Computed values

Within HSE12, the (110) surface of ScAgCuIn (space group F-43m) (11.5 Å film) is found to have a vacuum work function of 4.15 eV.

Within HSE06, the (100) ZrCoSi surface (space group P4/nmm, tetragonal) (13.0 Å film) is found to have a vacuum work function of 3.84 eV.

the (001) CaLa₄N₄ surface (space group I4/m, tetragonal) (7.9 Å film) was studied in SG4, where its vacuum work function equals 2.03 eV.

the (101̄0) Sc₂Au₃In surface (space group P3̄m1, trigonal) (12.3 Å film) was studied in mBEEF, where its vacuum work function equals 4.14 eV.

the (010) CaAuIn₂ surface (space group Cmcm, orthorhombic) (10.8 Å film) was studied in vdW-DF-cx, where its vacuum work function equals 2.77 eV.

Within PBEsol, the (100) Rb₂RuCl₅Br surface (space group I4mm, tetragonal) (3.5 Å film) is found to have a vacuum work function of 5.59 eV.

Within HISS, the (010) Ti₂NbMo₃ surface (space group Amm2, orthorhombic) (4.4 Å film) is found to have a vacuum work function of 4.37 eV.

A (010) film of MoPt5 (about 12 Å thick, with Ir for the outermost Pt) was studied in PBEsol, where its vacuum work function equals 5.32 eV.